Computed values

Q: What does PBEsol ΔSCF on r2SCAN geometries give for the Na–vacancy complex (Na_Mg–Vac_O) in rock-salt MgO (charge +1, atom: Mg with 5 O at 1.96 to 2.07 Å, 2.3 Å from the defect) (remark: such values missed their lab check, which had only other elements; the frozen core may make Mg's shifts 10 to 20% too large)?
A: The Mg 2p core-level shift relative to the perfect crystal is 0.72 eV.

Q: What does r2SCAN ΔSCF give for the Mg–Sr complex (Mg_Al–Sr_La) in rhombohedral AlLaO3 [R-3c] (charge 0, atom: Mg with 6 O at 1.96 to 2.19 Å, part of the defect) (remark: such values missed their lab check, which had only other elements; the frozen core may make Mg's shifts 10 to 20% too large)?
A: The Mg 2p BE shift referenced to the magnesium-on-aluminum defect with charge -1 is 0.51 eV, the initial-state Mg 2p binding-energy shift with respect to the Mg_Al defect with charge -1 is 0.49 eV and the final-state component of the Mg 2p CLS (vs. Mg_Al with q = -1) is 0.02 eV.